Calculated properties

[DFT-PBEsol] TaMo3N4 (P-3m1): lowest optical phonon at the zone centre (negative if imaginary) = 106.4 cm⁻¹
[MACE-MPA-0 (machine-learned potential)] Pt2GeSi (P21/m): lowest optical phonon at the zone centre (negative if imaginary) = 29.91 cm⁻¹
[DFT-PBEsol] BaPbS2 (barium lead sulfide) (R-3m): lowest optical phonon at the zone centre (negative if imaginary) = 45.30 cm⁻¹
[PET-OMAD-S (machine-learned potential)] Pb3SSeTe (P3m1): lowest optical phonon at the zone centre (negative if imaginary) = 40.57 cm⁻¹
[PET-OMat-S (machine-learned potential)] intermetallic Fe4Ni (I4/m): lowest optical phonon at the zone centre (negative if imaginary) = 188.2 cm⁻¹
[MACE-MPA-0 (machine-learned potential)] WMo2Si6 (tungsten molybdenum silicide) (Immm): lowest optical phonon at the zone centre (negative if imaginary) = 130.7 cm⁻¹
[MACE-MPA-0 (machine-learned potential)] LiAg2 (P2/m): lowest optical phonon at the zone centre (negative if imaginary) = 39.63 cm⁻¹
[DFT-PBE] Au2Ge2Te5 (P-3m1): lowest optical phonon at the zone centre (negative if imaginary) = -30.07 cm⁻¹
[PET-OMat-S (machine-learned potential)] intermetallic Ti3Mo4 (C2/m): lowest optical phonon at the zone centre (negative if imaginary) = 82.14 cm⁻¹
[DFT-PBEsol] Ga3PAsSb (P3m1): lowest optical phonon at the zone centre (negative if imaginary) = 43.42 cm⁻¹
[PET-MAD-S 1.6+D3(BJ) (machine-learned potential)] OsRuAl4 (C2/m): lowest optical phonon at the zone centre (negative if imaginary) = 129.7 cm⁻¹
[DFT (LDA)] BiSbSTe2 (R3m): lowest optical phonon at the zone centre (negative if imaginary) = 49.58 cm⁻¹
[DFT-PBEsol] ordered Hf0.5Ti0.5Si2 (P2/c): lowest optical phonon at the zone centre (negative if imaginary) = 96.43 cm⁻¹
[DFT-PBEsol] Ni2GaAs (nickel gallium arsenide) (Pmc21): lowest optical phonon at the zone centre (negative if imaginary) = 94.89 cm⁻¹
[DFT-PBEsol] TiWN (titanium tungsten nitride) (P3m1): lowest optical phonon at the zone centre (negative if imaginary) = 179.1 cm⁻¹
[SevenNet-0 (machine-learned potential)] Ti2N2O (Cmc21): lowest optical phonon at the zone centre (negative if imaginary) = 121.7 cm⁻¹